DFT results

Within r2SCAN+rVV10, C4H12CuN10O2 in P2_1/c, monoclinic is found to have an enthalpy of formation of -0.20 eV/atom. NaCa2PbCl8 in P2/m, monoclinic was studied in r2SCAN+rVV10, where its enthalpy of formation equals -2.08 eV/atom. Tl3Bi3PuS8 in R-3m was studied in r2SCAN+rVV10, where its enthalpy of formation equals -0.74 eV/atom. In the lab, MgWO4 (P2/c) shows a formation enthalpy of -2.6172 eV/atom (298 K). Within r2SCAN+rVV10, MgWO4 in C2/c is found to have an enthalpy of formation of -2.62 eV/atom. LaPd2In2 in P2_1/m, monoclinic was studied in DFT-r2SCAN, where its enthalpy of formation equals -0.77 eV/atom. Within DFT-r2SCAN, Mg14CuSn in P-6m2, hexagonal is found to have an enthalpy of formation of 0.00 eV/atom. Within DFT-r2SCAN, NdCrGe3 in P6_3/mmc, hexagonal is found to have an enthalpy of formation of -0.44 eV/atom. Within DFT-r2SCAN, Hf4Zr2Ga3N3 in C2/c, monoclinic is found to have an enthalpy of formation of -1.24 eV/atom. ordered SrIn0.5Ga0.5 in P4/mmm, tetragonal was studied in DFT-r2SCAN, where its enthalpy of formation equals -0.46 eV/atom. PbCdInCl5 in C2/c, monoclinic was studied in r2SCAN+rVV10, where its enthalpy of formation equals -1.24 eV/atom. Within r2SCAN+rVV10, GeSbP in Pm, monoclinic is found to have an enthalpy of formation of 0.07 eV/atom. Within DFT-r2SCAN, La2CuScS5 in Pnma, orthorhombic is found to have an enthalpy of formation of -2.09 eV/atom. La2Pt6Si in C2/m was studied in DFT-r2SCAN, where its enthalpy of formation equals -1.08 eV/atom. Rb2SrBe2H8 in R-3m was studied in r2SCAN+rVV10, where its enthalpy of formation equals -0.43 eV/atom. Within r2SCAN+rVV10, C18H18O2S2 in P2_1/c, monoclinic is found to have an enthalpy of formation of -0.13 eV/atom. Yb2ZnS4 in Pnma, orthorhombic was studied in DFT-r2SCAN, where its enthalpy of formation equals -1.71 eV/atom.